formula, symmetry, functional, remark, ΔE (vs. P3m1 phase) [meV atom⁻¹]
wurtzite zinc sulfide, No. 186, LAK, doubtful: it includes the strain energy of another functional's geometry, 2.54
PbHgSe2, No. 164, WC, doubtful: it includes the strain energy of another functional's geometry, 33.10